Calculations on Sc2O3(110) (Ia-3) on a B(11-20) (R-3m) substrate with r2SCAN+rVV10 yield a work per unit area to separate the interface into two free surfaces of 2.59 J/m^2, a minimum interfacial distance of 1.44 Å and an interface dipole Δ of -1.77 eV.
Calculations on WSi2(101) (I4/mmm) on a LuPd(111) (Pm-3m) substrate with r2SCAN+rVV10 yield a work per unit area to separate the interface into two free surfaces of 2.99 J/m^2, a minimum interfacial distance of 2.45 Å and a junction contact potential of 1.27 eV.
Calculations on Pnma SrH2(011) on F-43m ZnTe(110) with r2SCAN+rVV10 yield a work per unit area to separate the interface into two free surfaces of 0.849 J/m^2, a minimum interfacial distance of 1.64 Å and an interface dipole Δ of -0.930 eV.
Calculations on ZnS(100) (F-43m) on a SrCO3(101) (Pnma) substrate with r2SCAN+rVV10 yield a work per unit area to separate the interface into two free surfaces of 0.798 J/m^2, a minimum interfacial distance of 2.01 Å and an interface dipole Δ of 1.39 eV.
With r2SCAN+rVV10, we obtain for R-3m KPrO2(10-14) on R-3c Al2O3(11-23), fit 2 a work per unit area to separate the interface into two free surfaces of 2.00 J/m^2, a minimum interfacial distance of 1.74 Å and an interface dipole Δ of -2.09 eV.
Calculations on Al(100) (Fm-3m) on a Ru2Si(001) (Pnma) substrate with r2SCAN+rVV10 yield a work per unit area to separate the interface into two free surfaces of 3.52 J/m^2, a minimum interfacial distance of 2.35 Å and a junction contact potential of -0.431 eV.
With r2SCAN+rVV10, we obtain for I41/a HfGeO4(001) on R-3m MgCN2(01-12) a work per unit area to separate the interface into two free surfaces of 0.685 J/m^2, a minimum interfacial distance of 2.07 Å and an interface dipole Δ of 0.638 eV.
Calculations on Al2O3(01-12) (R-3c) on a GeSe(100) (Pnma) substrate with r2SCAN+rVV10 yield a work per unit area to separate the interface into two free surfaces of 0.485 J/m^2, a minimum interfacial distance of 2.68 Å and an interface dipole Δ of -0.175 eV.
With r2SCAN+rVV10, we obtain for P-31m Li2ZrF6(10-10) on R-3c Al2O3(01-12) a work per unit area to separate the interface into two free surfaces of 1.44 J/m^2, a minimum interfacial distance of 1.93 Å and an interface dipole Δ of -1.52 eV.
With r2SCAN+rVV10, we obtain for Im-3m W(110) on Pca21 ZrO2(110), fit 2 (remark: this method failed a lab check: work of separation) a work per unit area to separate the interface into two free surfaces of 2.14 J/m^2.
Calculations on CaPtF6(01-12) (R-3) on an InSb(110) (F-43m) substrate with r2SCAN+rVV10 yield a work per unit area to separate the interface into two free surfaces of 0.458 J/m^2, a minimum interfacial distance of 2.20 Å and an interface dipole Δ of 0.751 eV.
Calculations on I4/mcm Zr2Ni(211) on Cmcm HfTe5(010) with r2SCAN+rVV10 yield a work per unit area to separate the interface into two free surfaces of 2.24 J/m^2, a minimum interfacial distance of 2.51 Å and a junction contact potential of -0.851 eV.
Calculations on Ru(10-11) (P6_3/mmc) on a NiSi(111) (Pnma) substrate, fit 2 with r2SCAN+rVV10 yield a work per unit area to separate the interface into two free surfaces of 4.95 J/m^2, a minimum interfacial distance of 2.31 Å and a junction contact potential of 0.251 eV.
With r2SCAN+rVV10, we obtain for PbTi3O7(100) (P2_1/m) on a GeTe(11-20) (R3m) substrate a work per unit area to separate the interface into two free surfaces of 0.617 J/m^2, a minimum interfacial distance of 1.83 Å and an interface dipole Δ of -1.80 eV.
With r2SCAN+rVV10, we obtain for Pbca HfO2(010) on Pna21 MgSiN2(010) a work per unit area to separate the interface into two free surfaces of 4.15 J/m^2, a minimum interfacial distance of 1.68 Å and an interface dipole Δ of 1.16 eV.
Calculations on TmOI(001) (P4/nmm) on a GaAs(110) (F-43m) substrate with r2SCAN+rVV10 yield a work per unit area to separate the interface into two free surfaces of 0.226 J/m^2, a minimum interfacial distance of 3.93 Å and an interface dipole Δ of -0.177 eV.
Calculations on the Pd(111)–W2C(101) interface with r2SCAN+rVV10 yield a reversible work per unit area to separate the interface into two free surfaces of 4.16 J/m^2, an adhesion energy W_ad (capped at twice the metal's surface energy) of 3.78 J/m^2, a contact angle of 0 ° and a separation between the metal and substrate slabs of 1.91 Å.
Calculations on Sc2O2S(0001) (P6_3/mmc) on an Al2O3(0001) (R-3c) substrate with r2SCAN+rVV10 yield a work per unit area to separate the interface into two free surfaces of 1.40 J/m^2, a minimum interfacial distance of 1.81 Å and an interface dipole Δ of -0.786 eV.
Calculations on InGaP2(112) (P-4m2) [zincblende (110)] on a NiFe2O4(100) (Imma) [spinel (110)] substrate with r2SCAN+rVV10 yield a work per unit area to separate the interface into two free surfaces of 1.52 J/m^2, a minimum interfacial distance of 1.95 Å and an interface dipole Δ of -0.111 eV.
With r2SCAN+rVV10, we obtain for Mo(110) (Im-3m) on a Bi2Se3(0001) (R-3m) substrate (remark: this method failed a lab check: work of separation) a work per unit area to separate the interface into two free surfaces of 2.25 J/m^2.
With r2SCAN+rVV10, we obtain for RuAs2(010) (Pnnm) on a Cu2O(111) (Pn-3m) substrate a work per unit area to separate the interface into two free surfaces of 1.71 J/m^2, a minimum interfacial distance of 2.30 Å and an interface dipole Δ of 0.216 eV.
With r2SCAN+rVV10, we obtain for SrZn2As2(0001) (P-3m1) on an InN(0001)A (P6_3mc) substrate a work per unit area to separate the interface into two free surfaces of 2.06 J/m^2 and a minimum interfacial distance of 2.01 Å.
With r2SCAN+rVV10, we obtain for Ca3Ti2O7(100) (Cmc2_1) on a BiOF(001) (P4/nmm) substrate a work per unit area to separate the interface into two free surfaces of 1.29 J/m^2, a minimum interfacial distance of 2.24 Å and an interface dipole Δ of -1.22 eV.
Calculations on K2HgO2(001) (I4/mmm) on a GaSe(0001) (P6_3/mmc) substrate with r2SCAN+rVV10 yield a work per unit area to separate the interface into two free surfaces of 0.202 J/m^2, a minimum interfacial distance of 3.39 Å and an interface dipole Δ of -0.783 eV.
With r2SCAN+rVV10, we obtain for MoTe2(0001) (P6_3/mmc) on a SrGeTeO6(0001) (P312) substrate a work per unit area to separate the interface into two free surfaces of 0.321 J/m^2, a minimum interfacial distance of 3.32 Å and an interface dipole Δ of 0.489 eV.
Calculations on I-42d CdGeAs2(110) on Pnma GeS(100) with r2SCAN+rVV10 yield a work per unit area to separate the interface into two free surfaces of 0.315 J/m^2, a minimum interfacial distance of 3.06 Å and an interface dipole Δ of 0.0176 eV.
Calculations on AuSn4(010) (Ccce) on a PtTe(0001) (R-3m) substrate, fit 2 with r2SCAN+rVV10 yield a work per unit area to separate the interface into two free surfaces of 0.555 J/m^2, a minimum interfacial distance of 3.12 Å and a junction contact potential of -0.298 eV.
With r2SCAN+rVV10, we obtain for La2BiO2(101) (I4/mmm) on a Zn(0001) (P6_3/mmc) substrate a work per unit area to separate the interface into two free surfaces of 0.950 J/m^2, a minimum interfacial distance of 2.08 Å and a junction contact potential of -2.17 eV.
Calculations on Cu3VS4(100) (P-43m) on a Li3N(10-10) (P6/mmm) substrate with r2SCAN+rVV10 yield a work per unit area to separate the interface into two free surfaces of 1.11 J/m^2, a minimum interfacial distance of 1.83 Å and an interface dipole Δ of 2.09 eV.
Calculations on Pnma LaLuO3(001) on Fm-3m PbS(110) with r2SCAN+rVV10 yield a work per unit area to separate the interface into two free surfaces of 1.16 J/m^2, a minimum interfacial distance of 2.29 Å and an interface dipole Δ of -0.564 eV.
Calculations on Immm Nb3B4(101) on P6/mmm YGa2(11-20) with r2SCAN+rVV10 yield a work per unit area to separate the interface into two free surfaces of 3.49 J/m^2, a minimum interfacial distance of 2.23 Å and a junction contact potential of -0.353 eV.
With r2SCAN+rVV10, we obtain for InGaSb2(100) (P-4m2) [zincblende (110)] on a NiF2(100) (P4_2/mnm) substrate a work per unit area to separate the interface into two free surfaces of 0.712 J/m^2, a minimum interfacial distance of 2.09 Å and an interface dipole Δ of -0.986 eV.